Simulation summary

monoclinic Pd3NiSi4 (Pm), neutral nickel vacancy defect (VNi), 32 atoms/cell | rev-vdW-DF2 | D(E) averaged from about 0.4 eV below to about 0.4 eV above E_F: 0.289 states/eV per atom
EuAgSeF, thin film exposing the (101) face, ~11 Å thick, outermost Se replaced by Te | DFT (PBEsol) (remark: doubtful) | work function Φ: 3.80 eV
orthorhombic V4Pd (Fmmm), (0 1 0) face, film thickness 8.5 Å | DFT (r2SCAN) | calculated electronic band gap: 0.00 eV
trigonal CoAg2Cu3 (P-3m1) | hybrid DFT (HSE06) | calculated electronic band gap: 0.00 eV
orthorhombic Nb5Co5RuPt (Imm2) | DFT (r2SCAN) | net spin moment: 0.57 μ_B/atom
Ca2Ni2Zn (Immm), neutral Ca-on-Zn antisite, 40-atom cell, from the pure elements | vdW-DF2 (remark: doubtful: it includes the strain energy of another functional's geometry) | energy of formation: 1.78 eV
monoclinic Ta3NbCo4P4 (Pm) | SOGGA11 | E_form: -0.84 eV/atom
h-BN (P63/mmc), Zn substituting for B, 1 in 24 | rVV10 | total spin moment m_s of the cell: 1 μB | highest spin magnetic moment among all atomic sites: 0.142 μB
orthorhombic RaMg2S3 (Immm), (0 1 0) face, film thickness 13.0 Å | HISS | conduction band minimum below the vacuum level: 2.22 eV
cubic Ta3Ga2N (P4132) | DFT (PBEsol) | D(E) averaged from about 0.4 eV below to about 0.4 eV above E_F: 0.410 states/eV per atom | polycrystalline shear modulus in the Voigt-Reuss-Hill approximation: 111.0 GPa | Young's modulus (Voigt–Reuss–Hill average): 286.6 GPa | elastic constant C11: 355.5 GPa | elastic constant C12: 165.0 GPa | elastic constant C44: 122.9 GPa
tetragonal Sr2Mg2SiGe (P4mm), neutral nitrogen interstitial (N_i), 24-atom simulation cell, with respect to the elemental phases | r2SCAN+D3(BJ)-ATM | energy of formation: -0.42 eV
NiIn3 (P42/mnm), Cd substituting for In (6-fold site), 1 in 24 | r2SCAN+SOC | D(E) averaged from about 0.4 eV below to about 0.4 eV above E_F: 0.449 states/eV per atom
monoclinic Ta5W2VC8 (Cm), neutral carbon vacancy defect (Va_C) (next to 6 Ta), 48 atoms/cell | DFT (PBEsol) | D(E) averaged from about 0.4 eV below to about 0.4 eV above E_F: 0.391 states/eV per atom
RbAg2Cl3 (Immm) | DFT (LDA) | effective mass of electrons: 0.34 m_e
orthorhombic Au4Cu2ZrPbTe8 (Amm2) | SevenNet-0 (machine-learned potential) | E_form: -0.21 eV/atom
tetragonal BaSrW2O8 (I-4m2), (1 0 0) face, film thickness 7.8 Å | DFT (PBEsol) | surface energy: 0.28 J m⁻²